According to r2SCAN+U, tetragonal BaMo4O8(PO4)2 [I-42m] has a calculated density of 4.43 g/cm3.